Computed values

crystal, symmetry, method, remark, energy relative to the composition-weighted average of AgSnSiSe4 and AgSnGeSe4 in their I-4 forms [meV atom⁻¹]
ordered AgSnSi0.5Ge0.5Se4, No. 5, HSE06, doubtful: the cell and its end members may not have kept one structure, 0.242